cubic titanium nitride (100)/α-Po(100) / r2SCAN+rVV10 / work of separation 1.17 J/m² / shortest distance across 3.01 Å / contact potential -1.73 eV
P6/mmm NdGa2(0001) on F-43m AlSb(111)B, fit 3 / r2SCAN+rVV10 (remark: this method failed a lab check: work of separation) / work of separation 2.33 J/m²
hexagonal tungsten diselenide (0001)/orthorhombic ruthenium diantimonide (010) / r2SCAN+rVV10 / work of separation 0.332 J/m² / shortest distance across 3.45 Å / interface dipole -0.0587 eV
Pm-3m BaSnO3(110) on C2/c Ba2ZnO3(010), fit 2 / r2SCAN+rVV10 / work of separation 0.680 J/m² / shortest distance across 2.56 Å / interface dipole 1.93 eV
B2 TbMg(100)/monoclinic CuAl(001) / r2SCAN+rVV10 / work of separation 3.15 J/m² / shortest distance across 2.65 Å / contact potential -1.56 eV
cubic zinc selenide (110)/fluorite thorium dioxide (110) / r2SCAN+rVV10 / work of separation 1.17 J/m² / shortest distance across 1.98 Å / interface dipole 2.77 eV
Cmcm BaPd(010) on Fm-3m TiN(100) / r2SCAN+rVV10 / work of separation 0.723 J/m² / shortest distance across 2.94 Å / contact potential -0.607 eV
monoclinic zinc tungstate (110)/cubic indium phosphide (110) / r2SCAN+rVV10 / work of separation 0.705 J/m² / shortest distance across 1.66 Å / interface dipole 0.952 eV
fcc lead(111)/cubic strontium sulfide (100) / r2SCAN+rVV10 (remark: this method failed a lab check: work of separation) / work of separation 0.487 J/m²
CsCl-type NdCd(110)/orthorhombic AlGaN2(100) [wurtzite (11-20)] / r2SCAN+rVV10 (remark: this method failed a lab check: work of separation) / work of separation 2.01 J/m²
P42/mnm ZnF2(100) on P42/mnm MgF2(110), fit 4 / r2SCAN+rVV10 / work of separation 0.908 J/m² / shortest distance across 1.89 Å / interface dipole -0.564 eV
cubic LiZn(100)/hexagonal aluminum nitride (10-10) / r2SCAN+rVV10 (remark: this method failed a lab check: work of separation) / work of separation 1.51 J/m²
tetragonal tin dioxide (110)/orthorhombic AlGaN2(010) [wurtzite (10-10)] / r2SCAN+rVV10 / work of separation 1.35 J/m² / shortest distance across 1.84 Å / interface dipole 1.02 eV
cubic zirconium dodecaboride (100)/cubic strontium oxide (100) / r2SCAN+rVV10 (remark: this method failed a lab check: work of separation) / work of separation 2.16 J/m²
Ta(110) on TiAl-ended Ti3AlC(001) (antiperovskite structure) / r2SCAN+rVV10 / work of separation 3.47 J/m² / work of adhesion (at most twice the metal's surface energy) 3.47 J/m² / contact angle 77.7 degrees / spacing 2.31 Å
cubic potassium chloride (100)/rock-salt magnesium oxide (100) / r2SCAN+rVV10 / work of separation 0.283 J/m² / shortest distance across 2.93 Å / interface dipole -0.574 eV
cubic potassium chloride (100)/cubic lanthanum phosphide (100) / r2SCAN+rVV10 / work of separation 0.709 J/m² / shortest distance across 3.12 Å / interface dipole -1.35 eV
P63mc BeO(11-20) on Fm-3m BaF2(110) / r2SCAN+rVV10 / work of separation 0.535 J/m² / shortest distance across 1.59 Å / interface dipole 1.61 eV
tetragonal zirconium trialuminide (001)/cubic zinc sulfide (110) / r2SCAN+rVV10 (remark: this method failed a lab check: work of separation) / work of separation 1.28 J/m²
cubic potassium chloride (100)/tetragonal Ag2BaGeS4(001) / r2SCAN+rVV10 / work of separation 0.253 J/m² / shortest distance across 3.16 Å / interface dipole -0.878 eV
tetragonal Nb5Se4(100)/orthorhombic AlGaN2(010) [wurtzite (10-10)] / r2SCAN+rVV10 (remark: this method failed a lab check: work of separation) / work of separation 0.475 J/m²
cubic strontium oxide (100)/spinel magnesium indium sulfide (100) / r2SCAN+rVV10 / work of separation 0.588 J/m² / shortest distance across 2.11 Å / interface dipole -2.60 eV
C15 YPt2(110)/cubic zinc sulfide (110) / r2SCAN+rVV10 (remark: this method failed a lab check: work of separation) / work of separation 1.52 J/m²
Pm-3m LaPb3(110) on Fd-3m Ge(110), fit 2 / r2SCAN+rVV10 (remark: this method failed a lab check: work of separation) / work of separation 1.55 J/m²